1. aminated (001) facet of monoclinic HfO2 with bridge sites occupied by NH2 at 3.8 groups/nm² and OH at 3.8 groups/nm², Mo(CO)6 adsorbed, lateral cell area: 1.06 nm²: rev-vdW-DF2//r2SCAN+rVV10 (remark: not checked against measurements; the slab has a lower form) adsorption energy for molecular (undissociated) adsorption, negative if favourable -0.43 eV
2. bare TiN(100), Mo(CO)6 adsorbed on a full inhibitor layer of iodoethane (bound by EtI → C2H5* + I*; 1.7 per nm²), less one molecule per cell,, 1.78 nm² cell: r2SCAN+rVV10 (remark: not checked against measurements; its electronic state is in doubt) adsorption energy for molecular (undissociated) adsorption, negative if favourable -1.47 eV
3. W (110), bare, (diisopropylamino)silane adsorbed on a full inhibitor layer of butanethiol (bound by BuSH → C4H9S* + ½ H2; 6.1 per nm²), lateral cell area: 1.48 nm²: rev-vdW-DF2//r2SCAN+rVV10 (remark: not checked against measurements) adsorption energy for molecular (undissociated) adsorption, negative if favourable -0.35 eV
4. α-cristobalite SiO2(101) with 4.9 single silanols per nm², tricarbonyl(trimethylenemethane)ruthenium adsorbed on a full inhibitor layer of (dimethylamino)trimethylsilane (bound by SiMe3(NMe2) + H* → SiC3H9* + C2H7N; 2.5 per nm²), 1.63 nm² cell: HSE06-D3(BJ)//r2SCAN+rVV10 (remark: not checked against measurements) adsorption energy for molecular (undissociated) adsorption, negative if favourable -0.51 eV